First-principles data

According to DFT-PBEsol, B1 hafnium monocarbide (remark: without LO-TO splitting) has a highest-frequency Γ mode without LO–TO splitting of 457 cm^-1.